{"compound": "bilayer of GaSe-type Ga2SSe (S-Ga-Ga-Se from the bottom) on GaSe-type Ga2SSe (Se-Ga-Ga-S from the bottom) with its upper layer shifted 5/12 of the cell's long diagonal from AbbA AbbA stacking", "system": "sites lettered from the bottom, anions in capitals, AbbA BccB is at 1/3", "method": "r²SCAN+rVV10", "remark": "not checked against measurements", "energy relative to AbbA BccB stacking [meV per unit cell]": 8.65, "interlayer spacing between the facing atomic planes [Å]": 3.221, "electrostatic potential step (vacuum above minus below) [mV]": -1.9}